DFT results

* tetragonal MgZnS₂ (#115), (001) in-plane biaxial strain of -0.75%: vdW-DF3-opt2 (remark: without LO-TO splitting) highest phonon wavenumber at q = 0 (without LO–TO splitting) 353 cm^-1
* orthorhombic TlInCdGeSe₄ (#23): B3LYP+SOC calculated minimum direct band gap 1.183 eV